First-principles data

* Rh3AsP [I212121]: PET-MAD-S 1.6 (machine-learned potential) (remark: doubtful: the cell and its end members may not have kept one structure) ΔE_mix vs. P-4m2 Rh3P2 and P-4m2 Rh3As2 7.265 meV per atom